| Formula | System | Functional | Remark | E_sol(Nb), monoclinic NbON consumed, monoclinic ZrO2 released [eV per Nb] |
|---|---|---|---|---|
| vacuum-separated ZrO2 (001) slab containing 6 cation layers and constructed from the monoclinic structure (space group P21/c) | p(2×1), clean surfaces, 1 substitutional Nb at Zr sites with 1 N at O sites per 54 Å² cell, dopants in the second cation layer from the surface | one-shot HSE06 on r²SCAN+rVV10 orbitals and geometries | not checked against measurements | 0.323 |